First-principles data

* Ge (Fd-3m), ordered alloy with Mg on 1 of 16 Ge sites, neutral Ge15Mg cell of symmetry F-43m, in shear on (111) along [11-2], other stresses relaxed: r²SCAN strain perpendicular to the slip plane at a shear strain of 21% 0.0 %, strain perpendicular to the slip plane at a shear strain of 24.5% -0.1 %, strain perpendicular to the slip plane at a shear strain of 25.8% 0.0 %, strain perpendicular to the slip plane at a shear strain of 28% 0.0 %, strain perpendicular to the slip plane at a shear strain of 31.5% 0.0 %
* amorphous In-Ga-Zn-O (In:Ga:Zn = 1:3:6), Zn atom (neighbours O at 1.92, 1.97 and 1.98 Å; nearest metal Zn at 2.99 Å; 1.75 Å from the defect) at an O vacancy (charge +1; the missing O was bonded to 1 Ga and 2 Zn; nearest metals Zn at 1.8 Å, Ga at 1.8 Å, Ga at 2.8 Å, Zn at 2.9 Å and Zn at 3.4 Å): LAK on r2SCAN geometries (remark: a learned potential made the glass; it may ionize in a larger cell; this form is never the stable one in HSE06) s-projected atomic spin population (PAW sphere) 0.056 electrons, α minus β p-electron population in the atom's PAW sphere 0.047 electrons, d spin density integrated over the atom's PAW sphere 0.001 electrons